Within rev-vdW-DF2, CH₃NC(CH₃)(O)NCH₃ on the (0001) surface of ruthenium (remark: this method missed its lab check) is found to have a formation energy relative to CH₄(g), NH₃(g), H₂O(g) and H₂(g) of 3.14 eV. Within optB88-vdW//rev-vdW-DF2, star-C4 adsorbed on Al-terminated Al3Ta(110) (star-C4: three bare carbon atoms around a fourth) (remark: the same calculation in rev-vdW-DF2 missed its lab check) is found to have a ΔE_form (ref. CH₄(g) and H₂(g)) of 7.30 eV. fluorine incorporated in place of oxygen in an amorphous In-Zn-O network (In-to-Zn ratio of 5 to 1) (at an O site originally bonded to In at 2.10 Å, In at 2.11 Å, In at 2.15 Å, Fermi level at the conduction band minimum, against ½F2 and ½O2) was studied in hybrid DFT (HSE06) (remark: a learned potential made the glass; not checked against measurements; one site in one model; may include the glass's own relaxation; the ion has left its site, so it's more like an interstitial near a neutral vacancy; in a larger cell the conduction band may take its electrons), where its defect formation energy, q = -1 equals 0.99 eV. Within rev-vdW-DF2, atomic Mo adsorbed on Mo(110) precovered with 4.5 CN per nm² (1.12 nm² cell) (remark: this method missed its lab check on clean surfaces) is found to have a formation energy with solid elemental Mo as reference of 0.48 eV and an adsorption energy relative to that on the clean surface (positive = destabilized) of -0.64 eV. Within RPBE//rev-vdW-DF2, CH₃N(C)CH on the (111) surface of nickel (remark: the same calculation in rev-vdW-DF2 missed its lab check) is found to have an E_form (ref. CH₄(g), NH₃(g), H₂(g)) of 5.52 eV. interstitial F in amorphous InGaZnO4 (at a site where it rests at charge -1 as a fluoride ion, with F bonded to Zn at 1.96 Å, In at 2.11 Å, Zn at 2.38 Å, Fermi level at the conduction band minimum, against ½F2) was studied in HISS (remark: a learned potential made the glass; not checked against measurements; one site in one model), where its defect formation energy, q = -1 equals -3.65 eV. Within r²SCAN+rVV10//rev-vdW-DF2, Ti(C₂H₄)Cl₃ on Al-terminated gamma-TiAl(110) (remark: the same calculation in rev-vdW-DF2 missed its lab check; the slab's lower magnetic state isn't used) is found to have a formation energy relative to Ti(s), CH₄(g), HCl(g) and H₂(g) of -4.12 eV. Within rev-vdW-DF2, CH₃NC(CH₃)(O)NCH₃ on the (0001) surface of cobalt (remark: this method missed its lab check) is found to have a formation energy relative to CH₄(g), NH₃(g), H₂O(g) and H₂(g) of 4.09 eV.